Calculations on InBiS2 in P3m1 with HSE06@PBE yield a calculated band gap Eg of 1.60 eV.

With GGA-PBEsol, we obtain for a free-standing 2D crystal of Se4 Sn1 V1 (εxx = +2%, other strain components zero, x ∥ shortest lattice vector) a calculated band gap Eg of 0.00 eV.